Computed values

Crystal  Method  Remark  Result
amorphous silicon-carbon-oxygen-hydrogen (16 at.% Si, 30 at.% C, 10 at.% O and 44 at.% H, 2.336 g/cm3)  r²SCAN with HSE06's shift  a learned potential made the glass; this method failed a lab check: refractive index  refractive index at 633 nm 2.007
amorphous Si54Al46 oxide  r²SCAN with HSE06's shift  a learned potential made the glass  calculated Tauc gap 6.32 eV; refractive index at 633 nm 1.548
a-Si$_{21.1}$Al$_{12.6}$Zr$_{6.9}$O$_{28.5}$N$_{30.9}$  r²SCAN  a learned potential made the glass  static dielectric constant 10.8
a-Ge$_{2}$SiSb$_{4}$S$_{3}$  r²SCAN with HSE06's shift  a learned potential made the glass  refractive index at 1550 nm 3.908
a-Si$_{29.3}$Y$_{9.8}$O$_{36.6}$N$_{24.4}$  r²SCAN+rVV10  a learned potential made the glass  density 3.391 g/cm³; Young's modulus 119 GPa; mean coordination of the cations 4.52; mean bond length 1.906 Å; formation energy -2.37 eV/atom
a-Si-La-O (cation ratio Si:La = 71:29)  r²SCAN with HSE06's shift  a learned potential made the glass  refractive index at 633 nm 1.666
amorphous indium-germanium-selenium (9 at.% In, 48 at.% Ge and 43 at.% Se)  r²SCAN with HSE06's shift  a learned potential made the glass  refractive index at 1550 nm 4.126
a-Si$_{0.213}$C$_{0.787}$:H (11 at.% H, 2.460 g/cm3)  r²SCAN+rVV10  a learned potential made the glass  Young's modulus 226 GPa; mean coordination 3.48; mean bond length 1.676 Å; formation energy 0.413 eV/atom; pressure 3.0 GPa
amorphous Ta44Al31La20Si5 oxide  r²SCAN  a learned potential made the glass  formation energy -3.187 eV/atom
amorphous Zr50W29Hf12Te9 oxide  r²SCAN+rVV10  a learned potential made the glass  density 5.786 g/cm³; Young's modulus 74.0 GPa; mean coordination of the cations 5.65; mean bond length 2.028 Å; formation energy -2.94 eV/atom
a-Zn-In-Ge-O (cation ratio Zn:In:Ge = 54:26:20)  r²SCAN with HSE06's shift  a learned potential made the glass  refractive index at 633 nm 1.997
amorphous La74Zr26 oxide  r²SCAN  a learned potential made the glass  static dielectric constant 26.7
amorphous Zr50Ti35Bi15 oxide  r²SCAN+rVV10  a learned potential made the glass  density 5.583 g/cm³; Young's modulus 116 GPa; mean coordination of the cations 6.17; mean bond length 2.103 Å; formation energy -3.25 eV/atom
a-Hf-Ta-Al-O (cation ratio Hf:Ta:Al = 60:31:9)  r²SCAN+rVV10  a learned potential made the glass  density 8.420 g/cm³; Young's modulus 133 GPa; mean coordination of the cations 6.02; mean bond length 2.045 Å; formation energy -3.46 eV/atom
a-La-Nb-O (cation ratio La:Nb = 51:49)  r²SCAN+rVV10  a learned potential made the glass  density 5.559 g/cm³; Young's modulus 75.4 GPa; mean coordination of the cations 6.59; mean bond length 2.279 Å; formation energy -3.37 eV/atom
amorphous Si94Na6 oxide  r²SCAN  a learned potential made the glass  static dielectric constant 4.17